TlSe-type TlInTe2 (I4/mcm): theory against experiment

Band gap. Calculations give 0.85 eV with AK13, 0.00 eV with GGA-PBE, 0.15 eV with WC, 0.00 eV with DFT-LDA, 0.63 eV with HSE06+D3, 0.16 eV with rev-vdW-DF2, 0.45 eV with rSCAN, 0.59 eV with HSE06@PBE, 0.32 eV with r²SCAN, 0.67 eV with HSE, 1.23 eV with PBE0, 0.65 eV with GLLB-SC, 0.15 eV with GGA-PBEsol and 0.48 eV with r²SCAN+rVV10. In the lab it is 0.86 eV (indirect).